{"formula": "triclinic Cd2CoC10N4O8H14Cl4", "sg": "P-1, No. 2", "xc": "DSH", "calculated energy band gap [eV]": 6.13}
{"formula": "triclinic In3Ga3NP4As", "sg": "P1, No. 1", "case": "+1.5% (010) biaxial strain", "xc": "r2SCAN0", "calculated energy band gap [eV]": 1.70}
{"formula": "TiS2O6", "sg": "P-3m1", "case": "on the lattice of ZrS2O6", "xc": "optB88-vdW", "calculated energy band gap [eV]": 1.73}
{"formula": "trigonal In4Al2NAs5", "sg": "P3m1, No. 156", "case": "-3% (0001) biaxial strain", "xc": "PBE0", "remark": "doubtful: the run may have ended in a false, metastable or unconverged electronic or spin state", "calculated energy band gap [eV]": 0.58}